DFT results

crystal & case & theory & remark & min. O-Ti bond distance [Å] & max. O-Ti bond distance [Å] & O–Hf bond length to the adsorbate [Å] \\
\hline
TiN(111) slab capped by a complete O plane in place of the next N plane, with one O–H bond per three capping O atoms & surface O atom (bonded to 3 Ti, and to Hf of the adsorbate; 0.1 Å above the adsorbate-free surface's top heavy atom) beside intact adsorbed HfCl4, 1.08 nm⁻² coverage & r2SCAN+rVV10 & an idealized termination & 2.14 & 2.15 & 2.02 \\